Simulation summary

Within optB88-vdW//r2SCAN+rVV10, the reaction Ru(cymene)(chd) → C16H21Ru* + H* (by C-H scission; Ru(cymene)(chd) = (1,3-cyclohexadiene)(p-cymene)ruthenium) at a full inhibitor layer of (dimethylamino)trimethylsilane (bound by SiMe3(NMe2) → SiC5H14N* + ½ H2; 1.9 per nm²) on clean (0001) surface of ruthenium (A = 1.57 nm² per cell) (remark: not checked against measurements; the inhibitors move aside, over an unknown barrier) is found to have a transition-state energy referenced to the reactants at infinite separation of 1.10 eV, a barrier height measured from the adsorbed state of 1.86 eV, an ETS(inhibited) − ETS(uninhibited), each at its best site of 2.84 eV and a reaction energy from the separated reactants to the adsorbed products of 0.83 eV.
The reaction Ru(tmm)(CO)3 → C7H5O3Ru* + H* (by C-H scission; Ru(tmm)(CO)3 = tricarbonyl(trimethylenemethane)ruthenium) at a full inhibitor layer of acetylacetone (enol) (bound by Hacac → C5H7O2* + ½ H2; 2.7 per nm²) on bare Co(0001) (1.47 nm² cell) was studied in rev-vdW-DF2//r2SCAN+rVV10 (remark: not checked against measurements; an unconfirmed saddle; the inhibitors move aside, over an unknown barrier; the top may be a constrained point on the way into the layer), where its transition-state energy referenced to the reactants at infinite separation equals 1.48 eV, its barrier height measured from the adsorbed state equals 1.92 eV and its ETS(inhibited) − ETS(uninhibited), each at its best site equals 3.66 eV.
Within ωB97M-V//r2SCAN+rVV10, the reaction Zr(NMe2)4 → Zr(NMe2)3* + NMe2* (Zr(NMe2)4 = tetrakis(dimethylamido)zirconium) at a full inhibitor layer of (dimethylamino)trimethylsilane (bound by SiMe3(NMe2) + H* → SiC3H9* + C2H7N; 3.0 per nm²), less one molecule per cell, on hydroxylated ZrO₂(1̄11) in the monoclinic phase, with 4.5 bridging OH/nm² (A = 1.33 nm² per cell) (remark: not checked against measurements; from a constrained structure, not a true saddle; other bonds change too) is found to have a transition-state energy referenced to the reactants at infinite separation of -0.47 eV, a barrier height measured from the adsorbed state of 1.01 eV and an ETS(inhibited) − ETS(uninhibited), each at its best site of 1.42 eV.
Within optB88-vdW//r2SCAN+rVV10, the reaction [C2H2N3]* + MoCl5 → Cl* + [C2H2N3]MoCl4* at a full inhibitor layer of 1,2,4-triazole (bound by triazole → C2H2N3* + ½ H2; 5.6 per nm²) on pristine (100) surface of TiN (A = 1.78 nm² per cell) (remark: not checked against measurements; from a constrained structure, not a true saddle) is found to have a transition-state energy referenced to the reactants at infinite separation of 3.55 eV.
Within rev-vdW-DF2//r2SCAN+rVV10, the reaction O-H* + Ru(chd)(CO)3 → O-Ru(CO)3(chd·H)* (Ru(chd)(CO)3 = tricarbonyl(1,3-cyclohexadiene)ruthenium) at a full inhibitor layer of bis(dimethylamino)dimethylsilane (bound by SiMe2(NMe2)2 + H* → SiC4H12N* + C2H7N; 2.1 per nm²), less one molecule per cell, on amorphous SiO2 with 4.1 OH per nm² (1.45 nm² cell) (remark: not checked against measurements; an unconfirmed saddle; one patch of a glass that a learned potential made; the reference layer relaxed to a lower form; the slab has a lower form) is found to have a transition-state energy referenced to the reactants at infinite separation of 0.83 eV, a barrier height measured from the adsorbed state of 1.46 eV and an ETS(inhibited) − ETS(uninhibited), each at its best site of 0.87 eV.
The reaction N-H* + MoCl5 → N-MoCl4* + HCl at a full inhibitor layer of pinacolborane (bound by HBpin + H* → BC6H12O2* + H2; 1.7 per nm²), less one molecule per cell, on amorphous Si₃N₄ surface with 4.3 NH₂ nm⁻² and 4.3 NH nm⁻² (A = 1.16 nm² per cell) was studied in optB88-vdW//r2SCAN+rVV10 (remark: not checked against measurements; its edge-sharing tetrahedra may be unusually reactive; one patch of a glass that a learned potential made; the slab has a lower form), where its transition-state energy referenced to the reactants at infinite separation equals -1.17 eV, its barrier height measured from the adsorbed state equals 0.59 eV, its ETS(inhibited) − ETS(uninhibited), each at its best site equals -0.15 eV, its reaction energy from the separated reactants to the adsorbed products equals -1.28 eV and its reaction energy between isolated reactants and isolated products equals -0.89 eV.
The reaction Ru(tmm)(CO)3 → Ru(tmm)(CO)2* + CO* (Ru(tmm)(CO)3 = tricarbonyl(trimethylenemethane)ruthenium) at a full inhibitor layer of aniline (bound by aniline → C6H6N* + H*; 2.7 per nm²) on adsorbate-free (010) face of NiSi (Miller indices referred to the Pnma cell with b shortest) (A = 1.13 nm² per cell) was studied in optB88-vdW//r2SCAN+rVV10 (remark: not checked against measurements; from a constrained structure, not a true saddle; the slab has a lower form), where its transition-state energy referenced to the reactants at infinite separation equals 0.53 eV, its barrier height measured from the adsorbed state equals 1.50 eV and its ETS(inhibited) − ETS(uninhibited), each at its best site equals 1.66 eV.
The reaction [C4H9O3P]H* + Hf(NMe2)4 → [C4H9O3P]Hf(NMe2)3* + HNMe2 (Hf(NMe2)4 = tetrakis(dimethylamido)hafnium) at a full inhibitor layer of butylphosphonic acid (bound by BuPO3H2 + OH* → PC4H10O3* + H2O; 4.7 per nm²) on amorphous Ta2O5 with 4.7 OH per nm² (1.27 nm² cell) was studied in r2SCAN+rVV10 (remark: not checked against measurements; an unconfirmed saddle; one patch of a glass that a learned potential made; the slab has a lower form), where its transition-state energy referenced to the reactants at infinite separation equals 0.22 eV and its barrier height measured from the adsorbed state equals 0.95 eV.
Within rev-vdW-DF2//r2SCAN+rVV10, the reaction RuO4 → RuO3* + O* at a full inhibitor layer of 2,2,6,6-tetramethyl-3,5-heptanedione (enol) (bound by Hthd → C11H19O2* + ½ H2; 1.3 per nm²) on bare Cu(111) (1.48 nm² cell) (remark: not checked against measurements; from a constrained structure, not a true saddle; the inhibitors move aside, over an unknown barrier) is found to have a transition-state energy referenced to the reactants at infinite separation of -2.43 eV, a barrier height measured from the adsorbed state of 0.56 eV and an ETS(inhibited) − ETS(uninhibited), each at its best site of -0.64 eV.
Within rev-vdW-DF2//r2SCAN+rVV10, the reaction Ru(tmm)(CO)3 → Ru(tmm)(CO)2* + CO (Ru(tmm)(CO)3 = tricarbonyl(trimethylenemethane)ruthenium) at a full inhibitor layer of 3-hexyne (bound by hexyne + H* → C6H11*; 2.7 per nm²), less one molecule per cell, on amorphous TiO₂ with 4.1×10¹⁴ OH/cm² (A = 1.46 nm² per cell) (remark: not checked against measurements; an unconfirmed saddle; one patch of a glass that a learned potential made) is found to have a transition-state energy referenced to the reactants at infinite separation of 1.10 eV, a barrier height measured from the adsorbed state of 1.67 eV and an ETS(inhibited) − ETS(uninhibited), each at its best site of 0.04 eV.
The reaction Si-C + H2O → Si-OH + H-C of one molecule with one Si-C bond in a-SiOC (9 at.% C, H-free, Si₄₂C₁₀O₆₄ supercell) (minimum encountered when sampling such bonds) was studied in rev-vdW-DF2 on r2SCAN+rVV10 geometries (remark: barely checked against measurements; the glass is a bond-switching model; probably about 0.2 eV too low, to judge by coupled cluster on molecules), where its transition-state energy relative to the gas-phase molecule and pristine glass equals 0.41 eV.
The reaction [C4H10O3Si]H* + MoCl5 → [C4H10O3Si]MoCl4* + HCl at a full inhibitor layer of butyltrihydroxysilane (bound by Si(nBu)(OH)3 + OH* → SiC4H11O3* + H2O; 3.6 per nm²), less one molecule per cell, on amorphous Al₂O₃ with 7.2×10¹⁴ OH/cm² (A = 1.11 nm² per cell) was studied in r2SCAN+rVV10 (remark: not checked against measurements; one patch of a glass that a learned potential made; the reference layer relaxed to a lower form; the slab has a lower form), where its transition-state energy referenced to the reactants at infinite separation equals -0.32 eV, its barrier height measured from the adsorbed state equals 0.91 eV and its reaction energy between isolated reactants and isolated products equals -0.70 eV.
The reaction MoO2Cl2 → MoOCl2* + O* at a full inhibitor layer of 1-hexyne (bound by BuCCH → C6H9* + ½ H2; 5.9 per nm²) on clean (110) surface of molybdenum (A = 1.54 nm² per cell) was studied in r2SCAN+rVV10 (remark: not checked against measurements; from a constrained structure, not a true saddle; the inhibitors move aside, over an unknown barrier; the top may be a constrained point on the way into the layer), where its transition-state energy referenced to the reactants at infinite separation equals 1.95 eV and its ETS(inhibited) − ETS(uninhibited), each at its best site equals 7.11 eV.
Within r2SCAN+rVV10, the reaction Sc-O + H2O → Sc-OH + H-O of one molecule with one Sc-O bond in amorphous Sc2O3 (at one 2.14 Å bond picked as typical, with the attacked Sc bonded to 6 O, and the leaving O to 4 Sc at angles of 97°, 98° and 118° to the bond) (remark: barely checked against measurements; a learned potential made the glass; other bonds change too; probably about 0.2 eV too low, to judge by coupled cluster on molecules; the search is unsure in glasses with a metal; the attacked bond doesn't fully break) is found to have a transition-state energy relative to the gas-phase molecule and pristine glass of 1.58 eV and an activation energy relative to the molecule's lowest-energy state next to the bond of 0.19 eV.
Within r2SCAN+rVV10, the reaction [C6H5N]H* + MoCl5 → [C6H5N]MoCl4* + HCl at a full inhibitor layer of aniline (bound by aniline + OH* → C6H6N* + H2O; 3.6 per nm²) on OH-terminated wz-CoO(0001), 5.7 bridge-bonded OH per nm², a model for cobalt's native oxide (A = 1.40 nm² per cell) (remark: not checked against measurements; from a constrained structure, not a true saddle; its electronic state is in doubt) is found to have a transition-state energy referenced to the reactants at infinite separation of -1.26 eV.
Within r2SCAN+rVV10, the reaction ZrCp(NMe2)3 → C11H22N3Zr* + H* (by C-H scission; ZrCp(NMe2)3 = (cyclopentadienyl)tris(dimethylamido)zirconium) at a full inhibitor layer of aniline (bound by aniline → C6H6N* + ½ H2; 2.0 per nm²) on clean (110) surface of tungsten (A = 1.48 nm² per cell) (remark: not checked against measurements) is found to have a transition-state energy referenced to the reactants at infinite separation of -0.54 eV, an ETS(inhibited) − ETS(uninhibited), each at its best site of 2.98 eV and a reaction energy from the separated reactants to the adsorbed products of -1.28 eV.
Within rev-vdW-DF2 on r2SCAN+rVV10 geometries, the reaction Si-C + HF → Si-F + H-C of one molecule with one Si-C bond in amorphous SiCN:H dielectric whose H atomic fraction is 39% (represented by Si₃₆N₂₂C₂₈H₅₄) (reaction at Si having 1 Si–N and 3 Si–C bonds, cleaving a representative 1.91 Å bond to C that is 4-fold coordinated by Si at 99°, 102° and 108° to the cleaved bond) (remark: barely checked against measurements; the glass is a bond-switching model; probably about 0.2 eV too low, to judge by coupled cluster on molecules) is found to have a transition-state energy relative to the gas-phase molecule and pristine glass of 1.56 eV and an activation energy relative to the molecule's lowest-energy state next to the bond of 1.92 eV.
The reaction Si-O + H2S → Si-SH + H-O of one molecule with one Si-O bond in organosilicate glass (SiCOH) with CH3/Si = 2/3 (Si₂₇C₁₈O₄₅H₅₄ model) (arithmetic mean across 3 typical bonds) was studied in rev-vdW-DF2 on r2SCAN+rVV10 geometries (remark: barely checked against measurements; the glass is a bond-switching model; probably about 0.2 eV too low, to judge by coupled cluster on molecules), where its transition-state energy relative to the gas-phase molecule and pristine glass equals 1.84 eV and its activation energy relative to the molecule's lowest-energy state next to the bond equals 2.04 eV.
The reaction Ru(chd)(CO)3 → Ru(chd)(CO)2* + CO* (Ru(chd)(CO)3 = tricarbonyl(1,3-cyclohexadiene)ruthenium) on bare Pt(111) (1.07 nm² cell) was studied in r2SCAN+rVV10 (remark: this method missed its lab check on barriers; a lower path may exist; its electronic state is in doubt), where its transition-state energy referenced to the reactants at infinite separation equals -3.30 eV.
The reaction Si-C + HF → Si-F + H-C of one molecule with one Si-C bond in amorphous SiCN:H dielectric whose H atomic fraction is 21% (represented by Si₄₆N₃₂C₂₆H₂₈) (one site selected for low TS energy, d(Si–C) = 1.96 Å, attacked Si with 1 N and 3 C neighbors, leaving C with 4 Si, ∠Si–C–Si = 85°, 110°, 132° from the attacked bond) was studied in PBE0-D3(BJ) on r2SCAN+rVV10 geometries (remark: barely checked against measurements; the glass is a bond-switching model; this glass's gap and easiest reactions may be those of defects; probably about 0.2 eV too low, to judge by coupled cluster on molecules), where its transition-state energy relative to the gas-phase molecule and pristine glass equals 0.34 eV and its activation energy relative to the molecule's lowest-energy state next to the bond equals 0.99 eV.
Within rev-vdW-DF2//r2SCAN+rVV10, the reaction Ru(tmm)(CO)3 → Ru(tmm)(CO)2* + CO (Ru(tmm)(CO)3 = tricarbonyl(trimethylenemethane)ruthenium) at a full inhibitor layer of (dimethylamino)trimethylsilane (bound by SiMe3(NMe2) + H* → SiC3H9* + C2H7N; 3.4 per nm²), less one molecule per cell, on amorphous InGaZnO4 with 6.9 OH per nm² (1.16 nm² cell) (remark: not checked against measurements; from a constrained structure, not a true saddle; one patch of a glass that a learned potential made; the slab has a lower form) is found to have a transition-state energy referenced to the reactants at infinite separation of 2.05 eV, a barrier height measured from the adsorbed state of 2.52 eV and an ETS(inhibited) − ETS(uninhibited), each at its best site of 1.12 eV.
The reaction [C6H6N]* + Hf(MeCp)2Me(OMe) → Me* + [C6H6N]Hf(MeCp)2(OMe) (Hf(MeCp)2Me(OMe) = methoxo(methyl)bis(methylcyclopentadienyl)hafnium) at a full inhibitor layer of aniline (bound by aniline + OH* → C6H6N* + H2O; 4.2 per nm²), less one molecule per cell, on amorphous HfO2 with 6.7 OH per nm² (1.19 nm² cell) was studied in r2SCAN+rVV10 (remark: not checked against measurements; one patch of a glass that a learned potential made), where its transition-state energy referenced to the reactants at infinite separation equals 1.44 eV, its barrier height measured from the adsorbed state equals 2.35 eV, its reaction energy from the separated reactants to the adsorbed products equals -0.35 eV and its reaction energy between isolated reactants and isolated products equals 0.65 eV.
The reaction Si-C + H2O → Si-OH + H-C of one molecule with one Si-C bond in amorphous SiBCN with 8 at.% H (Si₂₈B₂₄N₅₄C₈H₁₀ model) (one representative site, d(Si–C) = 1.9 Å, attacked Si bound to 2 N + 2 C, leaving C to 2 B + 2 Si, ∠Si–C–X = 95°, 115°, 130°) was studied in PBE0-D3(BJ) on r2SCAN+rVV10 geometries (remark: barely checked against measurements; the glass is a bond-switching model; other bonds change too; this glass's gap and easiest reactions may be those of defects; probably about 0.2 eV too low, to judge by coupled cluster on molecules; the attacked bond doesn't fully break), where its transition-state energy relative to the gas-phase molecule and pristine glass equals 2.27 eV and its activation energy relative to the molecule's lowest-energy state next to the bond equals 2.55 eV.